Formula, Space group, Case, Theory, Remark, ΔE_sub [eV]
L12 TaRh3, -, "Cr(Rh) center, 1 of 24 replaced", rMS-RPBEl, doubtful: it includes the strain energy of another functional's geometry, 0.98
NbTi3O8, "C2/m, #12", "Hf(Ti) center (site 1 of 2), 1 of 12 replaced", GGA-PBEsol, -, -0.87
L12 Ni3Sn, "Pm-3m, #221", "Ge(Ni) center, 1 of 24 replaced", LDA, doubtful: it includes the strain energy of another functional's geometry, 0.90
Cu2CdSiS3Te, "Cm, #8", "P(S) center (site 1 of 2), 1 of 12 replaced", HSE, -, 1.69
HfOsP, P31m, "S substituting for P (next to 6 Hf and 3 Os), 1 in 9", r²SCAN, -, 1.25
alpha-TeVO4, -, "In(V) center, 1 of 8 replaced", HSE, -, 4.08
Ba4B2N4O, Cmce, "Ga substituting for B, 1 in 8", HSE, -, 3.99
LiH2AsOF6, "Imma, #74", "Mn(Li) center, 1 of 4 replaced", r²SCAN, doubtful: two programs disagree under PBEsol, 2.40
ilmenite-type LN, -, "In(Nb) center, 1 of 8 replaced", LDA, doubtful: it includes the strain energy of another functional's geometry, 9.88
MoZn6, "Fm-3m, #225", "Au(Zn) center, 1 of 24 replaced", r²SCAN, -, 0.37
Ag2HgSnS4, Pmn21, "In substituting for Sn, 1 in 4", HSE, doubtful: it includes the strain energy of another functional's geometry, 0.60
Mo3Zn, "Pm-3n, #223", "Al(Zn) center, 1 of 8 replaced", HSE, -, -1.52
La2Pd4Ga3Si, C222, "Zn substituting for Ga (4-fold site), 1 in 9", HSE, -, 0.38
TeO3 (tellurium trioxide), "R-3c, #167", "In(Te) center, 1 of 8 replaced", GGA-PBEsol, -, 3.85
Mg2Ir5GaB2, P4/mbm, "Zn substituting for Ga, 1 in 4", GGA-PBEsol, -, 0.74
CaSc2O4 (calcium scandate), "Cmcm, #63", "In(Ca) center, 1 of 6 replaced", r²SCAN, -, 5.42